{"compound": "orthorhombic BrSSb", "space_group": "Pnma", "method": "r2SCAN+rVV10 shifted to the HSE06 gap", "refractive index at 589 nm (along a)": 2.82, "refractive index at 589 nm (along b)": 3.40, "refractive index at 589 nm (along c)": 3.20}